Computed values

- H at the (221)[1-10] Σ9 STGB of fcc Rh, interstitial, 4.62 solute atoms per nm²: DFT-r2SCAN shortest H-Rh distance 1.83 Å, Bader charge of the H solute -0.10 e, expansion normal to the boundary, relative to the clean one 0.08 Å